TiVFeCo (F-43m, no. 216) (+1.6% isotropic strain within the (001) plane) was studied in rVV10, where its magnetic moment equals 0.4 μB per atom.